Compound, System, Method, Remark, Result
a free-standing (110) film of 8 cation layers cut from monoclinic (P21/c) HfO2, with 4 H2O taken up on each face per 38 Å² cell, r2SCAN+rVV10, not checked against measurements, "cation layer 1–2 spacing change vs. bulk (layer 1 at surface, avg. of both sides) 2.2 %; cation layer 2–3 spacing change vs. bulk (layer 1 at surface, avg. of both sides) -1.4 %; cation layer 3–4 spacing change vs. bulk (layer 1 at surface, avg. of both sides) 1.5 %; cation layer 4–5 spacing change vs. bulk (layer 1 at surface, avg. of both sides) -0.7 %"
"slab model of the orthorhombic Pca21 ZrO2 (010) surface (free-standing, 6 cation layers)", "c as the polar axis, lateral cell dimensions optimized, areas of the unrelaxed slab, no adsorbates", r2SCAN+rVV10, this method missed its lab check, "cation layer 1–2 spacing change vs. bulk (layer 1 at surface, avg. of both sides) -3.6 %; cation layer 2–3 spacing change vs. bulk (layer 1 at surface, avg. of both sides) 0.3 %; cation layer 3–4 spacing change vs. bulk (layer 1 at surface, avg. of both sides) -0.9 %"